Relaxed structures from a DFT study of an adlayer of N(CH3)2 on Al-terminated Ni2Al3(10-11)

They can include metastable forms and reference structures, such as a clean host or a free molecule. Learned potentials proposed many of the starting structures, and made any amorphous part.

A slab (Al60C14H42N7Ni30), relaxed in rev-vdW-DF2 with the first 50 atoms held:
153
Lattice="11.7163 0 0 -5.5533 10.3166 0 0 0 25" pbc="T T F"
Al 5.361 1.13 6
Al 1.908 3.193 6
Al -1.546 5.256 6
Al 6.716 7.32 6
Al 3.262 9.383 6
Al 2.685 0.572 6.107
Al 8.154 1.882 6.054
Al -0.769 2.635 6.107
Al 4.7 3.946 6.054
Al 7.493 4.698 6.107
Al 1.246 6.009 6.054
Al 4.039 6.762 6.107
Al -2.208 8.072 6.054
Al 0.585 8.825 6.107
Al 6.055 10.136 6.054
Ni 9.837 0.777 7.418
Ni 6.383 2.841 7.418
Ni 2.929 4.904 7.418
Ni -0.524 6.967 7.418
Ni -3.978 9.031 7.418
Ni 7.162 0.221 7.528
Ni 3.708 2.284 7.528
Ni 0.254 4.348 7.528
Ni -3.2 6.411 7.528
Ni 5.063 8.474 7.528
Al 2.598 0.427 8.839
Al -0.856 2.49 8.839
Al 7.407 4.553 8.839
Al 3.953 6.617 8.839
Al 0.499 8.68 8.839
Al 5.391 1.179 8.892
Al 8.184 1.932 8.946
Al 1.937 3.243 8.892
Al 4.73 3.995 8.946
Al -1.517 5.306 8.892
Al 1.276 6.059 8.946
Al 6.746 7.369 8.892
Al -2.178 8.122 8.946
Al 3.292 9.433 8.892
Al 6.085 10.185 8.946
Ni 7.074 0.074 10.257
Ni 3.62 2.138 10.257
Ni 0.166 4.201 10.257
Ni -3.287 6.264 10.257
Ni 4.975 8.328 10.257
Ni 0.945 1.582 10.366
Ni 9.207 3.645 10.366
Ni 5.753 5.708 10.366
Ni 2.299 7.771 10.366
Ni -1.155 9.835 10.366
Al 5.48 1.252 11.639
Al 8.143 1.803 11.574
Al -0.869 2.448 11.638
Al 3.905 6.563 11.636
Al 4.627 3.848 11.678
Al 7.47 4.646 11.736
Al 6.764 7.47 11.669
Al -2.261 7.988 11.716
Al 0.505 8.681 11.742
Al 5.985 10.05 11.675
Al 2.657 0.52 11.792
Al 1.948 3.295 11.791
Al -1.49 5.353 11.813
Al 1.164 5.909 11.766
Al 3.291 9.441 11.891
Ni 6.451 2.998 13.127
Ni 9.09 3.497 13.124
Ni 5.681 5.544 13.064
Ni 0.869 1.377 13.204
Ni 2.171 7.606 13.238
Ni -3.926 9.175 13.226
Ni -1.262 9.672 13.201
Ni 9.916 0.852 13.266
Ni 3.003 4.995 13.353
Ni -0.472 7.044 13.449
Al 5.147 1.316 14.185
Al 7.921 1.59 14.181
Al -0.601 2.894 14.218
Al 4.207 7.001 14.217
Al 6.862 7.245 14.235
Al 2.195 3.008 14.475
Al -1.708 5.291 14.543
Al 0.638 8.944 14.487
Al 5.854 9.801 14.545
Al 4.756 3.913 14.604
Al -2.35 8.012 14.649
Al 7.376 4.594 14.769
Al 1.159 5.691 14.754
Al 2.654 0.335 14.875
Al 3.258 9.457 14.868
N 2.312 1.873 16.17
N 5.851 4.382 16.227
N 8.844 4.857 16.194
N 1.655 9.376 16.184
H 0.239 1.607 16.276
H 4.552 6.046 16.32
N -2.545 9.169 16.335
N 4.724 9.671 16.337
H 8.74 2.747 16.369
H 9.999 1.419 16.535
H 5.826 0.634 16.616
H 7.527 1.117 16.616
H 4.353 1.919 16.643
N 1.251 5.411 16.626
H 6.237 6.45 16.607
H -0.48 8.884 16.571
H -3.32 6.82 16.741
H 2.13 7.401 16.739
H -4.607 9.435 16.681
H -1.382 3.426 16.755
C 9.248 3.599 16.842
H 3.201 4.696 16.831
C 5.479 5.677 16.788
C 6.841 0.301 16.88
C 1.048 1.994 16.904
H -0.719 6.011 16.877
H 4.283 7.685 16.946
H 6.388 2.488 16.955
H 0.824 3.047 17.141
C 10.071 0.54 17.175
C 3.388 1.974 17.157
C -3.114 5.864 17.233
C 1.817 8.335 17.21
C -1.376 8.98 17.19
C -3.691 9.198 17.236
C 6.139 3.473 17.341
C 4.872 8.539 17.276
C 2.393 5.117 17.442
H 5.907 8.213 17.399
C 0.118 5.639 17.477
H 3.344 2.91 17.723
H 0.874 8.147 17.741
H 9.148 0.453 17.771
H 1.071 1.423 17.845
H -1.476 8.05 17.778
H -3.83 8.25 17.785
H 10.893 0.68 17.895
H 3.328 1.153 17.89
H 8.996 3.588 17.915
H 6.985 3.828 17.945
H 5.284 5.62 17.874
H 7.741 5.609 17.869
H -2.255 5.986 17.908
H -1.225 9.802 17.909
H 6.874 0.171 17.976
H 5.281 3.381 18.027
H -0.203 4.718 18.015
H 2.792 6.006 17.987
H 2.546 8.648 17.968
H -3.556 9.973 18.011
H 2.136 4.385 18.236
H 0.319 6.388 18.274
H 4.508 8.819 18.277

A slab (Al60C14H42N7Ni30), relaxed in rev-vdW-DF2 with the first 50 atoms held:
153
Lattice="11.7163 0 0 -5.5533 10.3166 0 0 0 25" pbc="T T F"
Al 5.361 1.13 6
Al 1.908 3.193 6
Al -1.546 5.256 6
Al 6.716 7.32 6
Al 3.262 9.383 6
Al 2.685 0.572 6.107
Al 8.154 1.882 6.054
Al -0.769 2.635 6.107
Al 4.7 3.946 6.054
Al 7.493 4.698 6.107
Al 1.246 6.009 6.054
Al 4.039 6.762 6.107
Al -2.208 8.072 6.054
Al 0.585 8.825 6.107
Al 6.055 10.136 6.054
Ni 9.837 0.777 7.418
Ni 6.383 2.841 7.418
Ni 2.929 4.904 7.418
Ni -0.524 6.967 7.418
Ni -3.978 9.031 7.418
Ni 7.162 0.221 7.528
Ni 3.708 2.284 7.528
Ni 0.254 4.348 7.528
Ni -3.2 6.411 7.528
Ni 5.063 8.474 7.528
Al 2.598 0.427 8.839
Al -0.856 2.49 8.839
Al 7.407 4.553 8.839
Al 3.953 6.617 8.839
Al 0.499 8.68 8.839
Al 5.391 1.179 8.892
Al 8.184 1.932 8.946
Al 1.937 3.243 8.892
Al 4.73 3.995 8.946
Al -1.517 5.306 8.892
Al 1.276 6.059 8.946
Al 6.746 7.369 8.892
Al -2.178 8.122 8.946
Al 3.292 9.433 8.892
Al 6.085 10.185 8.946
Ni 7.074 0.074 10.257
Ni 3.62 2.138 10.257
Ni 0.166 4.201 10.257
Ni -3.287 6.264 10.257
Ni 4.975 8.328 10.257
Ni 0.945 1.582 10.366
Ni 9.207 3.645 10.366
Ni 5.753 5.708 10.366
Ni 2.299 7.771 10.366
Ni -1.155 9.835 10.366
Al 5.454 1.27 11.641
Al -0.884 2.417 11.631
Al 4.646 3.872 11.603
Al 3.918 6.575 11.632
Al 8.115 1.776 11.677
Al 7.463 4.644 11.731
Al -1.452 5.376 11.699
Al 1.177 5.907 11.717
Al -2.282 7.998 11.727
Al 0.509 8.694 11.705
Al 5.994 10.028 11.713
Al 2.639 0.495 11.812
Al 1.951 3.277 11.786
Al 6.761 7.429 11.778
Al 3.299 9.456 11.883
Ni 9.11 3.521 13.071
Ni 5.687 5.547 13.079
Ni 0.864 1.381 13.212
Ni 6.504 2.985 13.166
Ni 2.182 7.598 13.16
Ni -1.234 9.678 13.198
Ni 9.868 0.891 13.346
Ni 2.917 5.008 13.304
Ni -0.453 7.087 13.324
Ni -3.946 9.131 13.34
Al 5.335 1.231 14.209
Al -0.61 2.946 14.197
Al 4.146 6.935 14.226
Al 4.619 3.768 14.274
Al -1.766 5.422 14.284
Al 2.086 3.053 14.492
Al 6.774 7.19 14.492
Al 0.656 8.853 14.45
Al 8.116 1.932 14.601
Al 5.902 9.935 14.605
Al 1.036 5.686 14.729
Al -2.312 8.031 14.692
Al 7.471 4.569 14.82
Al 3.316 9.457 14.784
Al 2.735 0.406 14.862
N 1.731 9.281 16.068
N 2.339 1.952 16.193
N 6.776 5.909 16.213
H 0.276 1.572 16.349
N 8.007 3.162 16.283
N -2.415 9.217 16.343
H -1.578 3.361 16.355
H 5.12 4.539 16.427
H 4.654 6.239 16.366
N 4.834 9.671 16.357
H 5.948 0.585 16.471
H 2.606 7.421 16.535
H 9.695 1.306 16.618
N 1.031 5.505 16.623
H 4.38 1.786 16.669
C 5.443 5.553 16.729
H 5.829 7.857 16.692
H -0.375 8.767 16.651
H -4.463 9.572 16.692
C 6.884 0.144 16.845
H 7.652 0.912 16.787
H 3.034 4.964 16.815
C 1.063 2.071 16.927
H 6.027 2.707 16.862
H -1 5.967 16.882
C 9.252 3.491 16.999
H -3.118 6.641 16.99
C 2.058 8.224 17.036
C 3.453 2.14 17.136
H 0.761 3.122 17.056
C 10.023 0.464 17.231
C -1.271 9.006 17.229
C 6.978 2.997 17.32
H 9.273 4.528 17.337
C 5.24 8.584 17.253
C -3.537 9.412 17.253
H 3.607 3.184 17.438
C 2.174 5.219 17.445
C 7.629 6.27 17.356
C -0.116 5.683 17.473
H 1.157 7.801 17.497
H 4.395 8.066 17.721
H 5.406 5.583 17.831
H 2.677 8.641 17.84
H 9.209 0.183 17.922
H 10.864 0.787 17.869
H 1.119 1.601 17.923
H 9.382 2.854 17.893
H 6.814 3.92 17.887
H -1.468 8.148 17.9
H -3.662 8.569 17.942
H -1.075 9.88 17.873
H 1.17 10.208 17.907
H -3.36 10.294 17.886
H -0.353 4.76 18.049
H 7.814 5.429 18.038
H 7.149 7.047 17.965
H 3.289 1.556 18.059
H 7.266 2.238 18.069
H 1.983 4.373 18.137
H 2.469 6.068 18.108
H 5.861 8.976 18.078
H 0.04 6.474 18.244

A slab (Al60C16H48N8Ni30), relaxed in rev-vdW-DF2 with the first 50 atoms held:
162
Lattice="11.7163 0 0 -5.5533 10.3166 0 0 0 25" pbc="T T F"
Al 5.361 1.13 6
Al 1.908 3.193 6
Al -1.546 5.256 6
Al 6.716 7.32 6
Al 3.262 9.383 6
Al 2.685 0.572 6.107
Al 8.154 1.882 6.054
Al -0.769 2.635 6.107
Al 4.7 3.946 6.054
Al 7.493 4.698 6.107
Al 1.246 6.009 6.054
Al 4.039 6.762 6.107
Al -2.208 8.072 6.054
Al 0.585 8.825 6.107
Al 6.055 10.136 6.054
Ni 9.837 0.777 7.418
Ni 6.383 2.841 7.418
Ni 2.929 4.904 7.418
Ni -0.524 6.967 7.418
Ni -3.978 9.031 7.418
Ni 7.162 0.221 7.528
Ni 3.708 2.284 7.528
Ni 0.254 4.348 7.528
Ni -3.2 6.411 7.528
Ni 5.063 8.474 7.528
Al 2.598 0.427 8.839
Al -0.856 2.49 8.839
Al 7.407 4.553 8.839
Al 3.953 6.617 8.839
Al 0.499 8.68 8.839
Al 5.391 1.179 8.892
Al 8.184 1.932 8.946
Al 1.937 3.243 8.892
Al 4.73 3.995 8.946
Al -1.517 5.306 8.892
Al 1.276 6.059 8.946
Al 6.746 7.369 8.892
Al -2.178 8.122 8.946
Al 3.292 9.433 8.892
Al 6.085 10.185 8.946
Ni 7.074 0.074 10.257
Ni 3.62 2.138 10.257
Ni 0.166 4.201 10.257
Ni -3.287 6.264 10.257
Ni 4.975 8.328 10.257
Ni 0.945 1.582 10.366
Ni 9.207 3.645 10.366
Ni 5.753 5.708 10.366
Ni 2.299 7.771 10.366
Ni -1.155 9.835 10.366
Al 5.38 1.308 11.645
Al -0.86 2.453 11.633
Al 7.372 4.503 11.579
Al 2.611 0.429 11.676
Al 8.152 1.731 11.681
Al 1.987 3.309 11.725
Al -1.461 5.372 11.655
Al 1.218 5.916 11.741
Al -2.273 7.968 11.712
Al 0.51 8.691 11.719
Al 5.988 10.024 11.725
Al 4.635 3.889 11.782
Al 3.952 6.676 11.79
Al 6.802 7.402 11.788
Al 3.336 9.447 11.836
Ni 0.9 1.44 13.088
Ni 6.56 2.863 13.117
Ni 9.153 3.476 13.09
Ni -1.222 9.653 13.123
Ni 5.668 5.602 13.211
Ni -0.484 7.018 13.23
Ni 9.935 0.903 13.349
Ni 2.118 7.646 13.255
Ni -3.934 9.133 13.276
Ni 3.083 5.107 13.501
Al 6.208 0.628 13.94
Al 7.547 4.754 14.188
Al -1.511 5.257 14.231
Al -0.584 2.827 14.261
Al 2.08 3.18 14.337
Al 2.717 0.521 14.37
H 4.835 2.467 14.436
Al 6.591 7.458 14.503
Al 3.029 9.657 14.549
Al 3.918 7.223 14.686
Al -2.324 7.937 14.736
Al 0.294 8.575 14.742
Al 1.135 5.63 14.825
Al 6.135 10.205 14.817
Al 8.209 2.09 14.852
Al 4.795 4.761 15.245
C 4.542 2.225 15.478
N 3.118 2.003 15.579
H 5.143 1.347 15.796
N -3.763 7.16 15.974
H -0.752 2.466 16.221
H 4.925 2.988 16.172
N 3.26 8.558 16.239
H -2.577 5.436 16.349
N -1.043 8.456 16.297
H 1.432 7.493 16.445
H 3.937 0.16 16.502
H 7.379 5.131 16.466
H -3.834 9.165 16.496
H 9.808 1.177 16.554
C 8.179 5.881 16.648
N 0.144 0.573 16.664
H 6.664 0.655 16.73
N 7.885 2.341 16.712
N 1.19 5.18 16.706
H -0.726 6.434 16.718
C 10.809 1.528 16.834
H -0.686 4.261 16.815
H 1.323 9.244 16.827
H 1.546 2.131 16.937
C 2.626 2.275 16.938
C 1.962 8.355 16.878
H 5.171 9.076 16.924
H 5.353 6.88 16.974
C -4.003 8.195 16.973
N 5.154 4.799 17.118
C -1.242 9.657 17.113
H 2.865 3.308 17.199
H 3.024 6.082 17.182
H 9.328 3.786 17.268
C -0.873 7.367 17.258
C 4.161 8.972 17.316
C 7.197 1.299 17.434
H 6.694 8.182 17.366
C 0.147 4.541 17.468
H -0.316 9.969 17.624
H 3.078 1.606 17.689
C 8.546 3.163 17.704
C 2.18 5.587 17.667
H 8.221 6.004 17.741
C 5.334 6.091 17.736
H 3.866 9.941 17.745
H -3.332 8.1 17.837
H -0.952 1.909 17.863
H 5.007 2.816 17.923
H -1.747 7.271 17.92
H -0.01 7.53 17.924
H 2.088 8.132 17.947
H -1.975 9.476 17.914
C 0.644 0.267 18.008
H 7.895 0.661 18.021
H 0.518 3.627 17.975
H -3.881 10.217 18.026
H 4.144 8.246 18.142
H 6.472 1.687 18.172
H 7.838 3.823 18.238
C 5.112 3.86 18.224
H 2.566 4.726 18.246
H -0.253 5.188 18.281
H 6.269 6.142 18.326
H 1.755 6.266 18.439
H 9.02 2.543 18.494
H 4.52 6.319 18.454
H 0.654 1.184 18.623
H 6.178 9.856 18.566
H 6.032 3.933 18.836
H 4.272 4.085 18.917

A slab (Al60C16H48N8Ni30), relaxed in rev-vdW-DF2 with the first 50 atoms held:
162
Lattice="11.7163 0 0 -5.5533 10.3166 0 0 0 25" pbc="T T F"
Al 5.361 1.13 6
Al 1.908 3.193 6
Al -1.546 5.256 6
Al 6.716 7.32 6
Al 3.262 9.383 6
Al 2.685 0.572 6.107
Al 8.154 1.882 6.054
Al -0.769 2.635 6.107
Al 4.7 3.946 6.054
Al 7.493 4.698 6.107
Al 1.246 6.009 6.054
Al 4.039 6.762 6.107
Al -2.208 8.072 6.054
Al 0.585 8.825 6.107
Al 6.055 10.136 6.054
Ni 9.837 0.777 7.418
Ni 6.383 2.841 7.418
Ni 2.929 4.904 7.418
Ni -0.524 6.967 7.418
Ni -3.978 9.031 7.418
Ni 7.162 0.221 7.528
Ni 3.708 2.284 7.528
Ni 0.254 4.348 7.528
Ni -3.2 6.411 7.528
Ni 5.063 8.474 7.528
Al 2.598 0.427 8.839
Al -0.856 2.49 8.839
Al 7.407 4.553 8.839
Al 3.953 6.617 8.839
Al 0.499 8.68 8.839
Al 5.391 1.179 8.892
Al 8.184 1.932 8.946
Al 1.937 3.243 8.892
Al 4.73 3.995 8.946
Al -1.517 5.306 8.892
Al 1.276 6.059 8.946
Al 6.746 7.369 8.892
Al -2.178 8.122 8.946
Al 3.292 9.433 8.892
Al 6.085 10.185 8.946
Ni 7.074 0.074 10.257
Ni 3.62 2.138 10.257
Ni 0.166 4.201 10.257
Ni -3.287 6.264 10.257
Ni 4.975 8.328 10.257
Ni 0.945 1.582 10.366
Ni 9.207 3.645 10.366
Ni 5.753 5.708 10.366
Ni 2.299 7.771 10.366
Ni -1.155 9.835 10.366
Al 2.559 0.353 11.627
Al -1.42 5.395 11.627
Al 3.929 6.554 11.627
Al 5.407 1.272 11.681
Al 8.08 1.802 11.739
Al -0.843 2.503 11.701
Al 1.975 3.286 11.748
Al 4.631 3.848 11.745
Al 7.418 4.593 11.717
Al 1.216 5.903 11.728
Al -2.278 7.971 11.745
Al 0.518 8.725 11.703
Al 5.976 10.025 11.741
Al 6.77 7.423 11.786
Al 3.32 9.506 11.752
Ni 0.847 1.416 13.13
Ni 5.671 5.575 13.119
Ni 2.241 7.68 13.066
Ni -1.226 9.683 13.145
Ni 9.14 3.541 13.162
Ni 9.845 0.867 13.323
Ni 6.384 2.996 13.324
Ni -0.402 7.117 13.286
Ni -3.917 9.165 13.334
Ni 3.045 5.008 13.386
Al -1.761 5.522 14.148
Al 2.871 0.913 14.209
Al 5.567 1.052 14.244
Al 4.232 7.084 14.194
Al -0.787 2.552 14.402
Al 1.726 3.363 14.386
Al 7.442 4.698 14.483
Al 6.953 7.265 14.486
Al 0.669 8.802 14.545
Al 3.127 9.545 14.481
Al 1.344 6.111 14.666
Al 8.111 1.989 14.773
Al -2.137 8.193 14.83
Al 5.827 9.904 14.852
Al 4.401 3.411 15.039
N 0.23 3.266 15.85
H -0.677 5.172 16.038
N 7.274 5.879 16.027
H 2.932 0.571 16.09
N 1.92 9.179 16.088
H -4.046 9.807 16.13
H 5.171 5.673 16.26
H 5.485 7.645 16.332
H 3.263 7.544 16.431
H 6.464 0.678 16.48
H -1.739 3.799 16.478
C -0.709 4.18 16.514
N 1.225 6.189 16.509
H -2.42 6.295 16.504
H 0.907 1.397 16.594
H 10.239 1.412 16.586
N 8.334 2.278 16.62
H -0.411 7.47 16.626
N -2.238 8.839 16.642
C -3.079 9.992 16.602
H 4.503 1 16.728
C 1.013 2.46 16.818
H 2.085 2.722 16.803
H 2.75 4.814 16.798
C 6.104 5.512 16.825
N 5.675 9.657 16.835
N 4.357 3.102 16.998
C 8.384 5.926 16.987
C 2.833 8.406 16.958
C 1.223 10.086 17.005
H 6.155 4.466 17.091
H 6.418 2.857 17.239
C 5.849 8.269 17.156
H 3.65 9.079 17.249
C 9.464 1.719 17.296
C 0.248 6.886 17.277
H 8.588 4.931 17.404
C 2.063 5.434 17.382
H 6.905 8.009 17.372
H 0.327 9.606 17.422
C 4.368 1.747 17.514
H 2.283 0.077 17.604
H -0.439 4.345 17.565
C 7.407 2.656 17.658
H 7.429 0.061 17.838
H 0.654 2.644 17.839
H 6.062 6.086 17.76
H 8.138 6.598 17.822
H 9.181 0.826 17.882
H -0.378 6.195 17.881
H 2.335 8.041 17.863
H 9.901 2.432 18.028
H 0.678 7.576 18.025
H 3.438 1.529 18.076
H 1.487 4.767 18.058
H 4.296 4.965 18.084
H 2.655 6.084 18.059
H 5.259 7.984 18.055
C -2.024 8.521 18.055
C 5.881 10.266 18.15
H -0.291 1.033 18.174
H 5.187 1.595 18.246
H 7.759 3.536 18.234
C 4.311 3.888 18.23
H -1.651 7.514 18.227
H 7.304 1.858 18.42
H -1.32 9.23 18.539
H -2.973 8.593 18.622
H -4.879 9.935 18.608
H 3.411 3.621 18.825
H 5.181 3.652 18.882
H 5.093 9.914 18.85

A slab (Al60C16H48N8Ni30), relaxed in rev-vdW-DF2 with the first 50 atoms held:
162
Lattice="11.7163 0 0 -5.5533 10.3166 0 0 0 25" pbc="T T F"
Al 5.361 1.13 6
Al 1.908 3.193 6
Al -1.546 5.256 6
Al 6.716 7.32 6
Al 3.262 9.383 6
Al 2.685 0.572 6.107
Al 8.154 1.882 6.054
Al -0.769 2.635 6.107
Al 4.7 3.946 6.054
Al 7.493 4.698 6.107
Al 1.246 6.009 6.054
Al 4.039 6.762 6.107
Al -2.208 8.072 6.054
Al 0.585 8.825 6.107
Al 6.055 10.136 6.054
Ni 9.837 0.777 7.418
Ni 6.383 2.841 7.418
Ni 2.929 4.904 7.418
Ni -0.524 6.967 7.418
Ni -3.978 9.031 7.418
Ni 7.162 0.221 7.528
Ni 3.708 2.284 7.528
Ni 0.254 4.348 7.528
Ni -3.2 6.411 7.528
Ni 5.063 8.474 7.528
Al 2.598 0.427 8.839
Al -0.856 2.49 8.839
Al 7.407 4.553 8.839
Al 3.953 6.617 8.839
Al 0.499 8.68 8.839
Al 5.391 1.179 8.892
Al 8.184 1.932 8.946
Al 1.937 3.243 8.892
Al 4.73 3.995 8.946
Al -1.517 5.306 8.892
Al 1.276 6.059 8.946
Al 6.746 7.369 8.892
Al -2.178 8.122 8.946
Al 3.292 9.433 8.892
Al 6.085 10.185 8.946
Ni 7.074 0.074 10.257
Ni 3.62 2.138 10.257
Ni 0.166 4.201 10.257
Ni -3.287 6.264 10.257
Ni 4.975 8.328 10.257
Ni 0.945 1.582 10.366
Ni 9.207 3.645 10.366
Ni 5.753 5.708 10.366
Ni 2.299 7.771 10.366
Ni -1.155 9.835 10.366
Al -1.516 5.439 11.642
Al 3.949 6.601 11.612
Al 2.553 0.344 11.651
Al 5.405 1.259 11.69
Al 8.118 1.772 11.732
Al 2.019 3.303 11.658
Al 4.655 3.857 11.694
Al 7.436 4.57 11.679
Al 1.206 5.906 11.691
Al 0.516 8.749 11.741
Al -0.82 2.518 11.766
Al 6.804 7.431 11.763
Al -2.238 7.998 11.801
Al 3.323 9.476 11.776
Al 5.972 10.042 11.76
Ni 5.679 5.552 13.099
Ni 2.232 7.641 13.123
Ni 0.82 1.422 13.217
Ni 6.453 2.951 13.246
Ni 9.171 3.482 13.195
Ni 3.024 5.09 13.242
Ni -0.347 7.019 13.182
Ni 9.87 0.843 13.367
Ni -3.929 9.191 13.41
Ni -1.258 9.653 13.368
Al -0.84 4.9 14.02
Al 2.964 1.213 14.122
Al 1.644 3.489 14.195
Al 4.191 7.025 14.225
Al 5.559 1.104 14.29
Al 7.514 4.681 14.355
Al 6.781 7.323 14.421
Al 0.598 8.688 14.542
Al 3.091 9.522 14.476
Al 4.536 3.735 14.635
Al -0.829 2.419 14.718
H -2.216 6.771 14.677
Al 8.125 1.939 14.795
Al 1.339 6.034 14.917
Al 5.962 9.952 14.932
Al -2.607 9.11 15.355
N 7.776 6.044 15.694
C -2.552 6.453 15.682
H -1.882 5.642 16.033
N 1.754 9.202 16.068
H 4.971 6.219 16.175
H 1.698 3.479 16.359
H -2.38 7.262 16.413
H 3.123 7.63 16.413
H 6.295 0.724 16.48
H 1.453 1.706 16.455
N -0.342 2.789 16.465
N 4.561 4.186 16.46
H -0.466 7.599 16.529
H 5.992 7.646 16.515
H 3.277 5.883 16.554
H 3.518 1.049 16.703
N 8.164 2.006 16.663
C 1.045 2.667 16.797
C 4.307 5.564 16.77
N 1.004 6.11 16.807
N 5.983 9.727 16.829
H 9.705 0.605 16.918
H -0.151 9.569 16.942
C 0.845 10.024 16.892
H 6.54 3.285 16.972
C 2.682 8.467 16.954
H 9.604 3.668 17.102
H 6.493 5.154 17.132
C 7.453 5.666 17.087
H -0.67 4.728 17.227
N -2.413 9.355 17.194
C -1.043 3.704 17.34
C 0.004 7.005 17.323
C 6.035 8.38 17.325
H 3.503 9.116 17.275
H 4.759 2.345 17.421
C 9.01 1.208 17.505
C 7.24 2.669 17.538
H 8.231 4.989 17.455
C 3.41 0.404 17.589
C 4.354 3.336 17.613
H 7.435 6.538 17.745
H 2.271 4.696 17.778
H 4.505 5.807 17.832
H 2.186 8.072 17.848
H -0.212 1.257 17.873
H 1.212 2.741 17.887
H 3.3 3.202 17.915
H -0.795 6.456 17.866
H 6.954 8.216 17.907
H 1.217 10.133 17.92
C -0.069 0.198 18.049
C 1.582 5.505 17.997
H 5.188 8.146 18.01
H 0.412 7.711 18.073
H 4.345 0.476 18.183
H 8.418 0.542 18.162
H 2.61 0.832 18.218
H 9.577 1.839 18.206
H 6.67 1.94 18.151
H 7.766 3.299 18.287
H -2.59 7.501 18.254
H -0.908 3.423 18.405
C -2.406 8.569 18.415
H 0.902 0.026 18.546
H 4.884 3.74 18.502
H 2.129 6.252 18.615
H 0.788 5.098 18.654
H 5.322 10.19 18.782
H -1.429 8.664 18.936
H -3.171 8.928 19.131

A slab (Al60C16H48N8Ni30), relaxed in rev-vdW-DF2 with the first 50 atoms held:
162
Lattice="11.7163 0 0 -5.5533 10.3166 0 0 0 25" pbc="T T F"
Al 5.361 1.13 6
Al 1.908 3.193 6
Al -1.546 5.256 6
Al 6.716 7.32 6
Al 3.262 9.383 6
Al 2.685 0.572 6.107
Al 8.154 1.882 6.054
Al -0.769 2.635 6.107
Al 4.7 3.946 6.054
Al 7.493 4.698 6.107
Al 1.246 6.009 6.054
Al 4.039 6.762 6.107
Al -2.208 8.072 6.054
Al 0.585 8.825 6.107
Al 6.055 10.136 6.054
Ni 9.837 0.777 7.418
Ni 6.383 2.841 7.418
Ni 2.929 4.904 7.418
Ni -0.524 6.967 7.418
Ni -3.978 9.031 7.418
Ni 7.162 0.221 7.528
Ni 3.708 2.284 7.528
Ni 0.254 4.348 7.528
Ni -3.2 6.411 7.528
Ni 5.063 8.474 7.528
Al 2.598 0.427 8.839
Al -0.856 2.49 8.839
Al 7.407 4.553 8.839
Al 3.953 6.617 8.839
Al 0.499 8.68 8.839
Al 5.391 1.179 8.892
Al 8.184 1.932 8.946
Al 1.937 3.243 8.892
Al 4.73 3.995 8.946
Al -1.517 5.306 8.892
Al 1.276 6.059 8.946
Al 6.746 7.369 8.892
Al -2.178 8.122 8.946
Al 3.292 9.433 8.892
Al 6.085 10.185 8.946
Ni 7.074 0.074 10.257
Ni 3.62 2.138 10.257
Ni 0.166 4.201 10.257
Ni -3.287 6.264 10.257
Ni 4.975 8.328 10.257
Ni 0.945 1.582 10.366
Ni 9.207 3.645 10.366
Ni 5.753 5.708 10.366
Ni 2.299 7.771 10.366
Ni -1.155 9.835 10.366
Al -2.238 8.002 11.542
Al 6.8 7.466 11.625
Al 0.493 8.634 11.623
Al 2.61 0.478 11.662
Al 1.974 3.317 11.718
Al 4.651 3.846 11.749
Al 1.187 5.885 11.722
Al 3.97 6.622 11.719
Al 3.33 9.514 11.675
Al 5.967 10.071 11.692
Al 5.426 1.234 11.799
Al 8.081 1.794 11.787
Al -0.844 2.533 11.755
Al 7.431 4.563 11.782
Al -1.5 5.349 11.774
Ni -1.268 9.691 13.017
Ni 0.869 1.44 13.14
Ni 2.22 7.623 13.13
Ni 5.636 5.526 13.221
Ni -3.953 9.209 13.161
Ni 9.116 3.442 13.318
Ni -0.414 7.006 13.277
Ni 9.887 0.866 13.357
Ni 2.934 5.038 13.356
Ni 6.434 2.906 13.469
Al -2.408 7.807 14.12
Al 6.689 7.392 14.187
Al 0.619 8.961 14.243
Al 1.784 3.336 14.349
Al 3.226 9.433 14.278
Al 2.734 0.59 14.441
Al 5.308 1.086 14.542
Al -1.62 5.316 14.499
Al 4.025 6.782 14.497
Al -0.761 2.544 14.56
Al 7.511 4.773 14.552
Al 6.061 10 14.708
Al 4.609 3.892 14.778
Al 8.029 1.671 15.036
Al 1.224 6.275 14.963
N 0.488 3.064 15.95
H -2.14 8.666 15.959
N 3.925 0.439 16.092
N 8.66 5.248 16.122
H 3.945 9.459 16.236
H 1.422 1.197 16.341
N 4.047 7.309 16.264
H -0.43 8.978 16.306
H 2.51 2.639 16.386
H -3.73 7.222 16.361
H 2.38 8.56 16.438
H 9.362 3.316 16.546
H -0.62 4.731 16.54
H -1.123 6.878 16.52
C -1.452 9.363 16.478
H 6.309 0.017 16.601
C 1.505 2.252 16.616
N 6.248 10.034 16.589
N 4.622 3.975 16.654
H 6.066 7.675 16.71
C 3.456 8.551 16.663
H 10.137 0.962 16.798
H 5.538 5.977 16.797
N 0.953 6.797 16.823
H 2.769 4.912 16.895
N 7.948 1.288 16.972
H 6.463 3.004 16.967
C 0.077 4.012 16.969
C 8.256 6.362 16.981
C 5.243 7.01 17.001
H -3.731 8.906 16.956
C 8.897 4.166 17.061
H 4.001 2.212 17.22
C -0.393 6.853 17.334
C 6.92 0.377 17.431
C 10.928 0.509 17.402
C 3.852 1.153 17.387
H 0.929 4.563 17.373
C 5.719 3.6 17.512
H 7.968 3.842 17.517
C 3.58 4.494 17.498
H -1.68 9.23 17.543
C -4.511 9.443 17.49
H 7.388 6.084 17.594
H 1.398 2.333 17.707
H -2.666 6.654 17.682
H -0.415 3.474 17.796
H 3.552 8.72 17.75
H 2.907 0.962 17.904
H -2.164 4.496 17.881
H 2.808 6.755 17.861
H -0.248 1.305 17.954
H 6.197 4.489 17.973
H -0.63 5.993 17.996
H -0.528 7.733 17.987
H 1.78 9.815 17.964
H 4.634 0.791 18.056
C 1.743 6.798 18.053
H 5.099 7.139 18.096
H -4.028 10.218 18.118
H 6.278 0.882 18.172
H 9.441 2.291 18.191
H 3.169 3.716 18.183
H 3.969 5.281 18.165
H 6.731 8.751 18.216
H 4.894 10.214 18.191
C 8.513 1.721 18.253
H 5.374 2.992 18.374
H 1.515 7.707 18.645
H 1.468 5.94 18.707
H 7.78 2.32 18.836
H 8.73 0.837 18.883
